First-principles data

| crystal | symmetry | system | theory | remark | result |
|---|---|---|---|---|---|
| indium(III) phosphide | - | indium-site cerium (Ce_In), atoms exchanged with reservoirs of the pure elements | r²SCAN+rVV10 with HSE06 band edges | not checked against measurements | ΔH_f (E_F = E_VBM + E_g/2) -0.71 eV; stable charge state q at midgap E_F 0.00 e |
| substitutional copper (Cu_Ga) near the interface in an amorphous Al2O3-on-InGaZnO4 stack, both layers amorphous | - | a-InGaZnO4 side, 0.5 Å from interface 2, site with 5 O nearest neighbors | hybrid DFT (HSE06) | one site in one model; includes rebonding | vertical charge transition level above the VBM of amorphous InGaZnO4 (charge 0 → -1) 2.57 eV; E_relax after vertical transition (0 → -1) 1.27 eV; vertical charge transition level above the VBM of amorphous InGaZnO4 (charge -1 → 0) 0.22 eV; E_relax after vertical transition (-1 → 0) 1.08 eV; mass-weighted distortion ΔQ (0/-1) 7.7 amu^½ Å |
| SiO2 on Si0.75Ge0.25(001) strained to Si | - | Si atom (bonded to 1 O at 1.64 Å, 2 Si at 2.33 to 2.35 Å and 1 Ge at 2.39 Å; bonded to the added O; 1.0 Å into the Si0.75Ge0.25 from the interface) at a Si dangling bond (backed by two Si and one Ge, a model of the Pb1 centre) with added OH (charge 0; 0.2 Å into the amorphous SiO2 from the interface) in a stack | r²SCAN ΔSCF on HSE06 geometries | atoms' shifts narrowly missed their lab check; one small model of the interface; the alloy is an ordered stand-in; the frozen core made Si's shifts 12% too large in test molecules | Si 2p core-level shift relative to the mean binding energy inside defect-free Si0.75Ge0.25 0.66 eV |
| bixbyite indium sesquioxide | Ia-3 | indium-site rhodium (Rh_In), charge +1, spin 1/2, on the In site with 6 O at a mean 2.18 Å, about Ci symmetry, nucleus: Rh with 6 O at 1.99 to 2.05 Å, part of the defect and with the most spin | r²SCAN on HSE06 geometries | - | ∫(ρ↑ − ρ↓) dV over the atom's Voronoi cell 0.686 electrons |
| monoclinic gallia | - | gallium-site rhodium (Rh_Ga), charge +1, spin 1/2, on the Ga site with 6 O at a mean 2.00 Å, about Cs symmetry, nucleus: Rh with 6 O at 1.93 to 2.03 Å, part of the defect and with the most spin | PBEsol on HSE06 geometries | transition-metal guests' couplings missed their lab check; the orbital term is left out, and may be large | Fermi contact hyperfine coupling of ¹⁰³Rh 22.3 MHz; anisotropic ¹⁰³Rh hyperfine constant b (A∥ = a + 2b) 19.4 MHz |
| Pca2₁ HfO2 with 6.25% Sc on cation sites, compensated by vacancies on 1.56% of O sites | - | (001) film with ε_xx = ε_yy = -2% in the film plane, one Hf30Sc2O63 SQS supercell, all polar units switched together via the tetragonal phase | DFT-PBEsol | not checked against measurements | ferroelectric switching barrier 62.0 meV per formula unit; relative energy of the reversed state (initial state = 0, dopants not redistributed) 5.9 meV per formula unit; ferroelectric polarization P_s along c, half of the total reversal 2P_s 56.3 μC/cm2 |
| bare WC(0001), ending in W | - | ordered monolayer of the amine C10H6F17N (R-NH2 → RNH2*, R = 1H,1H,2H,2H-perfluorodecyl), 2.73 molecules per nm², 1 per cell | BEEF-vdW on rev-vdW-DF2 geometries | this kind of calculation missed its lab check; such changes were mostly too negative | work function difference (coated minus uncoated) -1.15 eV |
| reaction TiCp2* → Ti(Cp)* + (Cp)* on Si/Ti-terminated C54-TiSi2(131) (axes a < b < c) | - | - | harmonic transition-state theory on r²SCAN+rVV10//rev-vdW-DF2 | the same calculation in rev-vdW-DF2 missed its lab check on barriers | log10 of the reverse rate coefficient in s⁻¹ per surface site at 300 °C, for unit coverages of the reacting species 2.6 |
| amorphous In-Zn oxide (In:Zn = 1:2) | - | O atom (bonded to 1 In and 3 Zn; 3.46 Å from the defect) at interstitial H (charge +1; as a hydroxyl; nearest metals Zn at 2.4 Å, Zn at 2.5 Å, In at 2.7 Å, In at 2.7 Å and Zn at 3.0 Å) | DFT (r2SCAN) | such values missed their lab check; a learned potential made the glass | ¹⁷O quadrupole coupling C_Q (eQV_zz/h) -1.77 MHz; electric-field-gradient (EFG) asymmetry η 0.19 |
| gallium(III) phosphide | - | hydrogen interstitial (H_i), total spin moment of 1 μB in the 0 charge state and 0 μB in the -1 charge state, with a metastable structure in the 0 charge state | hybrid DFT (HSE06) | one charge is never the lowest (negative U) | ε(0/-1) − E_v 0.73 eV; E_c − ε(0/-1) 1.53 eV |
| Ti2CN | I4_1/amd | cadmium diffusion via vacancies, atomically ordered alloy, impurity substituting for titanium and paired with a vacant titanium site | RPBE on r²SCAN geometries | not checked against measurements | vacancy–solute binding energy, positive for attraction 0.04 eV |
| In3AlAs4 | P-43m | Mn on In's site, an ordered alloy | DD-RSH-CAM | not converged with the cell's size; spin-orbit coupling matters here, and is left out; may be too deep; less sure for a partly filled d or f shell; this method missed its lab check | ε(0/-1) − E_v 0.06 eV; E_c − ε(0/-1) 1.09 eV |
| a free-standing (111) film of 2 cation layers cut from non-polar orthorhombic (Pbcn) Hf0.5Zr0.5O2 | - | indexed on a 4.9 × 5.7 × 5.2 Å cell, Hf and Zr in alternate planes, bare | r²SCAN+rVV10 | not checked against measurements; it may have no barrier to the lower form; only metastable | mean d(M–O_2c) on the lower-E_vac face 1.98 Å; mean Bader (AIM) charge per O atom bonded to 2 cations at the face whose vacuum level lies lower -1.27 e; mean d(M–O_3c) on the lower-E_vac face 2.14 Å; mean Bader (AIM) charge per O atom bonded to 3 cations at the face whose vacuum level lies lower -1.33 e |
| O vacancy complexed with added fluorine near the interface of a GeO2 film with its Ge(001) substrate | - | in the amorphous GeO2, 0.4 Å away from interface 1 | HISS | one site in one model; not checked against measurements | E_bind of F (isolated-atom reference, positive = stable against loss of the atom), same charge +1 with and without the atom 5.12 eV; E_bind of F (isolated-atom reference, positive = stable against loss of the atom), same charge 0 with and without the atom 4.03 eV; E_bind of F (isolated-atom reference, positive = stable against loss of the atom), same charge -1 with and without the atom 4.70 eV; binding energy referenced to a single F atom in vacuum (p-type limit with E_F at the Ge VBM, positive for exothermic binding) 4.91 eV; F detachment energy to a free atom (electron chemical potential at Ge midgap, positive if bound) 4.45 eV; fluorine binding energy referenced to the free atom for a Fermi level at the germanium conduction band edge (positive when bound) 4.23 eV |
| amorphous Ga-Zn oxide (Ga:Zn = 1:1) | - | O atom (bonded to 2 Ga and 1 Zn; 2.93 Å from the defect) at interstitial H (charge -1; as a hydroxyl; nearest metals Zn at 2.4 Å, Ga at 2.5 Å, Ga at 2.6 Å, Zn at 2.6 Å and Ga at 2.9 Å) | DFT (r2SCAN) | not checked against measurements; a learned potential made the glass; metals trap two of the electrons; without the cell's charged background, about 0.2 eV higher per unit of positive charge; with the core hole its sign may differ | initial-state O 1s core-level shift (CLS) from the mean O binding energy in the defect-free film -0.03 eV; O 1s BE shift (initial state only, same atom, defective minus pristine) 0.18 eV |
| H interstitial close to the Si(001)/HfO2 interface | - | 0.2 Å into the Si from interface 1, the upper (001) face of Si against HfO2, bonded to 1 O at charge +1, bonded to 2 Hf at charge -1 | DFT (r2SCAN) | one site in one model; its rebonding leaves an atom further out short of a bond; its depth differs with its charge; the same calculation in HSE06 missed its lab check | effective electron correlation energy, U_eff, of the defect in charge state 0 -2.24 eV |
| Ge(100)-(2×1) surface made up of H–Ge–Ge–OH dimers with all OH groups on one side of the row | - | band of the antisymmetric N-C stretch of CH3 bonded to N (3 modes per cell) at the reacting site after the step O-H* + Hf(NMe2)4 → O-Hf(NMe2)3* + HNMe2, supercell cross-section 1.3 nm² | rev-vdW-DF2 | the product may have lower forms | d_avg of the bonds involved in the stretching mode 1.456 Å |
| zinc(II) oxide | - | copper–sodium defect pair (Cu_Zn–Na_Zn), charge -1, spin 1/2, about Cs symmetry, nucleus: O with 3 Zn at 1.96 to 1.98 Å and 1 Cu at 1.99 Å, 1.99 Å from the atom with the most spin | hybrid DFT (HSE06) | - | ¹⁷O Fermi contact term -4.46 MHz; ¹⁷O anisotropic HFCC A_aniso (A∥ = A_iso + 2A_aniso) -4.68 MHz; nuclear quadrupole coupling constant of ¹⁷O -0.64 MHz; EFG asymmetry (V_xx − V_yy)/V_zz 0.89; ∫(ρ↑ − ρ↓) dV over the atom's Voronoi cell 0.023 electrons; s-orbital spin population in the atom's PAW sphere 0.001 electrons |
| the reaction Ni(CH2CHCH2)(Cp)* → Ni(CH2CCH2)(Cp)* + H* on Si-terminated NiSi2(111) precovered with 5.2 I per nm² | - | 1.15 nm² cell | harmonic transition-state theory on rev-vdW-DF2 | this method missed its lab check on clean surfaces' barriers; any barrier to entering the layer is left out; may be too fast, as any rise to the separated fragments isn't counted | log10 of the reactive uptake coefficient at 300 °C, excluding site blocking by the layer -4.7 |
| amorphous oxide with a metal composition of In:Ga:Zn = 2:1:2 | - | Zn atom (bonded to 4 O; 3.76 Å from the defect) at interstitial H (charge +1; as a hydroxyl; nearest metals Zn at 2.5 Å, Ga at 2.5 Å, Zn at 2.5 Å, In at 2.7 Å and In at 2.7 Å) | DFT (r2SCAN) | not checked against measurements; a learned potential made the glass; includes a lasting rearrangement of the glass; without the cell's charged background, about 0.2 eV higher per unit of positive charge; with the core hole its sign may differ | initial-state Zn 1s core-level shift (CLS) from the mean Zn binding energy in the defect-free film 0.02 eV; Zn 1s BE shift (initial state only, same atom, defective minus pristine) -0.10 eV |
| an O vacancy with added 2 F near the interface of amorphous HfO2 on amorphous SiO2 | - | 2.7 Å into the amorphous HfO2 from interface 1 | DFT (r2SCAN) | one site in one model; includes a wider rearrangement of the stack; not checked against measurements | E_bind(2 F) referenced to free atoms, positive for binding, q = 0 for both initial and final states 12.72 eV; total binding energy with respect to 2 isolated F atoms (positive = stable), Fermi level at the a-HfO2 conduction band edge 12.72 eV |
| CH4 adsorbed on Al/Sc-terminated Al3Sc(111) precovered with 8.6 CH3 per nm² | - | 1.16 nm² cell | rev-vdW-DF2 | this method missed its lab check on clean surfaces | E_ad (negative = bound) -0.17 eV; change in adsorption energy relative to the clean surface (positive = weaker binding) 0.02 eV |
| fourth intermediate in the aqueous cleavage of the Si-O bond of Si(OH)3-OSi(CH3)3 (a cluster model of a silylated oxide or low-k film) by H3PO4 | - | 3 further explicit waters, etchant at 1 mol/L, associative path; at this point: adduct | B3LYP-D4/C-PCM | - | Si–O distance to the leaving group 1.975 Å |
| OH-terminated α-cristobalite SiO2(101) with 4.9 single Si-OH groups per nm² | - | loss peak (mostly the antisymmetric deformation of CH3 bonded to Si) in the infrared difference spectrum (after less before, reacting groups only, field normal to the surface, 20 cm-1 line width) of the step O-SiMe3* + MgCp2 → O-Mg(C5H5)* + Si(C5H5)Me3 (earlier: SiMe3(NMe2) binds at O-H and loses NMe2 as HNMe2), supercell cross-section 1.6 nm² | r²SCAN+rVV10 | such values missed their lab check in r2SCAN+rVV10; the product may have lower forms | harmonic vibrational frequency 1464 cm⁻¹ |
| gaseous CF3CH=CF2 | - | name: 1,1,3,3,3-pentafluoropropene | binary-encounter-Bethe (BEB) theory on G0W0 levels//ωB97X-D3(BJ) | not checked against measurements | total electron ionization cross section at 12 eV 0.0495 Å²; total electron ionization cross section at 15 eV 0.286 Å²; total electron ionization cross section at 20 eV 1.44 Å²; total electron ionization cross section at 30 eV 4.64 Å²; total electron ionization cross section at 50 eV 8.34 Å²; total electron ionization cross section at 70 eV 9.93 Å² |
| aqueous cleavage of the Si-B bond of SiF3-BH3⁻ (a cluster model of boron-doped silicon) by F⁻ | - | explicit solvation by 3 further H2O, 1 mol dm⁻³ etchant, by an associative mechanism | ωB97M-V/C-PCM//B3LYP-D4 | this method missed its lab check; continuum solvation is poor at so high a charge | Gibbs free energy of the reactant complex relative to the separated reactants at 25 °C 46.4 kJ/mol; relative Gibbs energy of TS1 (Si-O bond forming and H transfer, 25 °C, separated reactants taken as zero) 94.6 kJ/mol; Gibbs free energy of the first intermediate (adduct) relative to the separated reactants at 25 °C 87.3 kJ/mol; Gibbs free energy of the second transition state (H transfer) relative to the separated reactants at 25 °C 137.4 kJ/mol; Gibbs free energy change from the separated reactants to the second intermediate, an adduct, at 25 °C 21.6 kJ/mol; Gibbs energy of the third transition state relative to the separated reactants (Si-F forms and Si-B breaks, 25 °C) 70.8 kJ/mol |
| hydroxylated monoclinic HfO2(-111) surface with terminal and bridging OH densities of 2.3 and 2.3 nm⁻², respectively | - | reaction O-H* + RuCp2 → O-Ru(C5H5)* + CpH (first ligand exchange), periodic surface cell, 1.31 nm² | RPBE//r²SCAN+rVV10 | r2SCAN+rVV10 missed its lab check on barriers; the path ends above the lowest product, and the step's own rise may be far lower; the reference surface relaxed to a lower form | E_a,overall incl. desorption (largest energy increase from any state to a later one) 2.36 eV |
| diamond cubic Si | Fd-3m | As on Si's site next to Pt on Si's site, net spin 0 μB at charge +1 and 1 μB at charge 0 | HISS | such values missed their lab check | vertical transition energy for radiative electron capture, initial charge state +1 0.56 eV; vertical optical transition energy for electron ionization at q = 0 0.84 eV; E_em^vert (h⁺ capture, initial q = 0) 0.58 eV; vertical excitation energy from the VBM to the defect level, initial charge state +1 0.86 eV |
| clean Cu(110) | - | N atom (in H3N2; bonded to H and N, and to 2 Cu of the surface) of the adsorbed product of the step N2H4 → NHNH2* + H* (N2H4 dissociates at a bond to H), 0.93 nm⁻² coverage | r²SCAN on r²SCAN+rVV10 geometries | the product may have lower forms | ground-state q_Bader(N) -0.83 e; final-state Bader charge of N, including the core-hole charge -0.86 e; Bader electrons gained by the adsorbate upon core-hole creation (overestimates the charge transfer) 0.58 |
| monoclinic zirconium oxide | P2_1/c | germanium–silicon defect pair (Ge_Zr–Si_Zr), charge +1, spin 1/2, about C1 symmetry, nucleus: Zr with 7 O at 2.04 to 2.27 Å, 2.25 Å from the atom with the most spin | DD-PBE0 on HSE06 geometries | - | ∫(ρ↑ − ρ↓) dV over the atom's Voronoi cell -0.004 electrons |
| amorphous Si2N2O with 1.7 × 10¹⁴ NH2/cm², 3.4 × 10¹⁴ OH/cm² and 3.4 × 10¹⁴ NH/cm² | - | etch step (*N)(*O)2Si(NH2) + HF(g) → (*N)(*O)SiF(NH2) + *OH (HF breaking the Si-O back bond), fourfold-coordinated Si, initially 1.63/1.64 Å from its O neighbors and 1.71/1.72 Å from its N neighbors, 1.63 Å bond dissociates, 1.18 nm² simulation cell | r²SCAN+rVV10 | its edge-sharing tetrahedra may be unusually reactive; one patch of a glass that a learned potential made; one site of one small amorphous model; the surface is metastable, as it has a lower form | ΔZPE_rxn (separated reactants → product) 0.12 eV |
| the reactant complex of the gas-phase protolysis Al(CH3)2(OH) + H2O → Al(CH3)(OH)2 + CH4 | - | singlet | ωB97X-D3(BJ) | - | d(H–C) for the bond formed by the reaction 2.96 Å; H-C MBO (bond formed on reaction) 0.00 |